With r²SCAN, we obtain for InSnTaO6 (P321) a ρ_calc of 7.74 g/cm^3, a decomposition energy ΔEd (compound minus competing phases) of 53 meV atom⁻¹ and a cohesive energy per atom of 5.73 eV per atom.